DFT results

Compound, Symmetry, Case, Method, Result
Pd-Al compound PdAl2, Fm-3m, -, r²SCAN, energy of formation -0.63 eV/atom
Ga7Se10 (gallium selenide), C2, -, r²SCAN+rVV10, net moment 0.00 μB/atom
breithauptite (NiSb), -, (20-21) facet, RPBE, adsorption energy of H by RPBE -0.18 eV
PbTe23S12O84, P1, -, r²SCAN+rVV10, volume 14.4 Å³/atom